Simulation summary

| compound | symmetry | case | functional | remark | E_f [eV] |
|---|---|---|---|---|---|
| A15 Mo₃Pt | - | neutral Pt_Mo center, 32-atom cell, Pt-rich growth conditions | PET-OMat-S (machine-learned potential) | - | -0.14 |
| HfZr₃NbN₅ | Cm, No. 8 | neutral Vac_N center (next to 1 Hf and 5 Zr), 30-atom host supercell, chemical potentials taken from the elemental phases | DFT (PBE) | doubtful: it includes the strain energy of another functional's geometry | 3.38 |
| ordered Sn₀.₃Ge₀.₃Si₀.₄ | Cm, No. 8 | neutral Vac_Sn center (next to 4 Si), 30-atom host supercell, chemical potentials taken from the elemental phases | DFT (PBEsol) | doubtful | 1.18 |
| ordered In₀.₅Ga₀.₅As | P-4m2, No. 115 | neutral Vac_In center (site 1 of 2), 24-atom host supercell, chemical potentials taken from the elemental phases | DFT (PBE) | doubtful: it includes the strain energy of another functional's geometry | 2.39 |
| HfAgGa₂ | P4/mmm, No. 123 | neutral Hf_Ga center, 32-atom host supercell, chemical potentials taken from the elemental phases | PET-MAD-S 1.6 (machine-learned potential) | - | 0.90 |
| PtSSe | - | neutral S_Se center in a sheet, 36-atom host supercell, chemical potentials taken from the elemental phases | DFT (PBE) | doubtful: it includes the strain energy of another functional's geometry | -0.20 |
| rutile-type manganese(II) fluoride | - | neutral Vac_F center, 24-atom cell, Mn-rich growth conditions | revPBE | doubtful: it includes the strain energy of another functional's geometry | 1.66 |
| Ta₂WMoP₄ | Amm2, No. 38 | neutral Vac_P center (next to 1 Mo, 4 Ta and 1 W), 24-atom host supercell, chemical potentials taken from the elemental phases | r²SCAN+D3(BJ)-ATM | doubtful: it includes the strain energy of another functional's geometry | 4.16 |
| boron nitride (BN) | - | neutral Vac_B center in a sheet, biaxial ε∥ = +1.6%, cell size 32 atoms, N-rich chemical potentials | DFT (PBEsol) | - | 7.46 |
| Pt₃In₅Al | P3m1, No. 156 | neutral Vac_In center (site 2 of 5), 36-atom host supercell, chemical potentials taken from the elemental phases | DFT (PBEsol) | doubtful | 1.74 |
| WNbSe₂Te₂ | P3m1, No. 156 | neutral Nb_Te center (next to 3 Nb), 24-atom host supercell, chemical potentials taken from the elemental phases | PET-OMat-S (machine-learned potential) | doubtful: it includes the strain energy of another functional's geometry | 2.35 |
| MgInAlO₄ | R3m, No. 160 | neutral Vac_O center (next to 3 In and 1 Mg), 28-atom host supercell, chemical potentials taken from the elemental phases | revPBE+D3 | doubtful: it includes the strain energy of another functional's geometry | 4.54 |
| ordered W₀.₅Mo₀.₅Se₂ | P-3m1, No. 164 | neutral Hᵢ center, 36-atom host supercell, chemical potentials taken from the elemental phases | r²SCAN+D3(BJ) | doubtful | 1.29 |
| ordered Ge₀.₂₅Si₀.₇₅ | P-4m2, No. 115 | neutral Vac_Si center (next to 4 Si), 64-atom cell, Si-rich growth conditions | PET-OMat-S (machine-learned potential) | - | 3.37 |
| chalcopyrite zinc germanium phosphide | I-42d, No. 122 | neutral Vac_P center, 32-atom host supercell, chemical potentials taken from the elemental phases | PET-OMat-S+D3(BJ) (machine-learned potential) | - | 1.98 |
| indium arsenide (InAs) | Imm2, No. 44 | neutral Vac_In center, 32-atom supercell at +2.25% equibiaxial strain parallel to (110), As-rich growth conditions | PBE+D4 | doubtful: it includes the strain energy of another functional's geometry | 3.12 |
| ordered Mg₀.₁₂₅Zn₀.₈₇₅O | P3m1, No. 156 | neutral Hᵢ center, 48-atom host supercell, chemical potentials taken from the elemental phases | MACE-MPA-0 (machine-learned potential) | - | 0.88 |
| rubidium hexachloroplumbate (Rb₂PbCl₆) | Fm-3m, No. 225 | neutral Vac_Rb center, 36-atom host supercell, chemical potentials taken from the elemental phases | DFT (PBEsol) | doubtful: the cell's symmetry or starting geometry may have kept it from a lower structure | 5.40 |
| La₂PtZnGe₂ | P-6m2, No. 187 | neutral Vac_Pt center, 24-atom host supercell, chemical potentials taken from the elemental phases | AM05 | doubtful: it includes the strain energy of another functional's geometry | 2.12 |
| K₂GeAs₂ | Ibam, No. 72 | neutral Vac_As center, 30-atom host supercell, chemical potentials taken from the elemental phases | r2SCAN meta-GGA | - | 1.74 |
| InGa₂AlP₄ | Amm2, No. 38 | neutral In_Al center, 32-atom host supercell, chemical potentials taken from the elemental phases | r2SCAN meta-GGA | - | 0.77 |
| FeSi-type ruthenium monosilicide | - | neutral Vac_Ru center, 32-atom cell, Ru-rich growth conditions | PET-OMAD-S+D3(BJ) (machine-learned potential) | - | 1.65 |
| HfNbCN | R3m | neutral N vacancy, 28-atom cell, from the pure elements | r2SCAN meta-GGA | doubtful | 2.73 |
| In₂Al₄NP₅ | P1, No. 1 | neutral Vac_Al center (site 3 of 4), 24-atom host supercell, chemical potentials taken from the elemental phases | WC | doubtful: it includes the strain energy of another functional's geometry | 2.89 |